DFT results

lanthanum iridium lead boride La2Ir9Pb2B4 (space group P6/mmm); r²SCAN; rigidity modulus 73 GPa; tensile modulus 192 GPa
titanium beryllium carbide TiBe2C2 (space group I4/mmm); r²SCAN; rigidity modulus 182 GPa; tensile modulus 435 GPa
barium phosphide Ba5P4 (space group Cmce); r²SCAN+rVV10; rigidity modulus 20 GPa; tensile modulus 51 GPa
NBT (NaBiTi2O6) (space group P4mm); r²SCAN+rVV10; rigidity modulus 40.8 GPa; tensile modulus 106 GPa